DFT results

With HSE06, we obtain for monoclinic TlInTi2O7 (C2, #5) (remark: doubtful: it includes the strain energy of another functional's geometry) an energy of mixing from In2Ti2O7 and Tl2Ti2O7 in the C2/m structure of -0.355 meV/atom.